Simulation summary

compound & case & theory & remark & E(-2/-3) − EV, with EV of amorphous InGaZnO₄ [eV] \\
\hline
a Si vacancy near the interface of amorphous SiO2 on amorphous InGaZnO4 & 1.8 Å into the amorphous SiO2 from interface 1 & HISS & one site in one model; one charge is only metastable; the defect moves or rebonds away from this site; includes a wider rearrangement of the stack; an unsure charge correction; the same calculation in HSE06 missed its lab check & 3.98 \\